Computed values

[ωB97M-V//ωB97X-D3(BJ)] the gas-phase dissociation GeCl3(dmae) → GeCl2(dmae) + Cl, dmae: 2-dimethylaminoethoxo (remark: not checked against measurements): dissociation energy at 0 K = 3.58 eV
[B2GP-PLYP-D3(BJ)//ωB97X-D3(BJ)] the gas-phase dissociation TeMe2 → TeMe + CH3 (remark: not checked against measurements): dissociation energy at 0 K = 2.14 eV
[r²SCAN-D4//ωB97X-D3(BJ)] cleavage of the SiFCl–H bond in gas-phase SiHFCl (remark: not checked against measurements): dissociation energy at 0 K = 2.11 eV
[B2GP-PLYP-D3(BJ)//ωB97X-D3(BJ)] vapor-phase Sb(SH)3 splitting into neutral Sb(SH)2 and SH fragments (remark: not checked against measurements): dissociation energy at 0 K = 2.52 eV
[B2GP-PLYP-D3(BJ)//ωB97X-D3(BJ)] vapor-phase IrF3(NH2) splitting into neutral IrF3 and NH2 fragments (remark: not checked against measurements): dissociation energy at 0 K = 3.14 eV
[r²SCAN-D4//ωB97X-D3(BJ)] cleavage of the SiBr2–Br bond in gas-phase SiBr3 (remark: not checked against measurements): dissociation energy at 0 K = 2.49 eV
[B2GP-PLYP-D3(BJ)//ωB97X-D3(BJ)] gas-phase dissociation Ti(OiPr)3 → Ti(OiPr)2 + OiPr (remark: not checked against measurements): dissociation energy at 0 K = 4.76 eV
[B2GP-PLYP-D3(BJ)//ωB97X-D3(BJ)] gas-phase dissociation SiF3(NMe2) → SiF3 + NMe2 (remark: not checked against measurements): dissociation energy at 0 K = 4.50 eV
[B2GP-PLYP-D3(BJ)//ωB97X-D3(BJ)] the gas-phase dissociation Sr(O2CH) → Sr + O2CH (remark: not checked against measurements): dissociation energy at 0 K = 4.86 eV
[B2GP-PLYP-D3(BJ)//ωB97X-D3(BJ)] the gas-phase dissociation InF(OH)2 → InF(OH) + OH (remark: not checked against measurements): dissociation energy at 0 K = 3.45 eV
[r²SCAN-D4//ωB97X-D3(BJ)] gas-phase dissociation nPrNH2 → CH3CH2CH2NH + H, parent molecule: propylamine (remark: not checked against measurements): dissociation energy at 0 K = 3.97 eV
[B2GP-PLYP-D3(BJ)//ωB97X-D3(BJ)] gas-phase dissociation ZnCl2(thf) → ZnCl(thf) + Cl, thf: tetrahydrofuran (remark: not checked against measurements): dissociation energy at 0 K = 4.60 eV
[B2GP-PLYP-D3(BJ)//ωB97X-D3(BJ)] vapor-phase SbO2(OH) splitting into neutral SbO2 and OH fragments (remark: not checked against measurements): dissociation energy at 0 K = 2.90 eV
[PBE0-D3(BJ)//ωB97X-D3(BJ)] the gas-phase dissociation SiCl2Br → SiClBr + Cl (remark: not checked against measurements): dissociation energy at 0 K = 3.00 eV
[CCSD(T)//ωB97X-D3(BJ)] cleavage of the V(NH2)2–O bond in gas-phase VO(NH2)2 (remark: not checked against measurements; some of this molecule's thresholds have a large triples correction): dissociation energy at 0 K = 6.99 eV
[ωB97M-V//ωB97X-D3(BJ)] gas-phase dissociation AlH2Et → AlH2 + C2H5 (remark: not checked against measurements): dissociation energy at 0 K = 3.32 eV